First-principles data

We ran HISS on interstitial H near the interface of amorphous HfO2 on amorphous InGaZn4O7 (2.7 Å into the amorphous HfO2 from interface 1, bonded to 1 O at charge +1, bonded to 1 Ga + 1 Zn at charge -1) (remark: one site in one model; shallow levels aren't counted) and found that its most stable charge state over the full E_F range of the a-InGaZn4O7 bandgap is 1 e.
When a near-interface Zn vacancy with 2 added H in an amorphous Al2O3/amorphous InGaZn4O7 stack (distance from interface 1 into the amorphous InGaZn4O7: 2.4 Å) is calculated with TASK (remark: one site in one model; shallow levels aren't counted), the most stable charge state over the full E_F range of the a-InGaZn4O7 bandgap is 0.00 e.